monoclinic Cd1 P1 Sb1 [C2], hydrogen interstitial (H_i), defect formation energy minimized over growth conditions by r²SCAN+rVV10 with HSE06 band edges => defect formation energy at mid-gap 0.96 eV
triclinic Na2SiO2(OH)2·4H2O [P-1], interstitial sodium (Na_i), defect formation energy minimized over growth conditions by r²SCAN+rVV10 with HSE06 band edges (remark: further charges may be stable) => defect formation energy at mid-gap 0.77 eV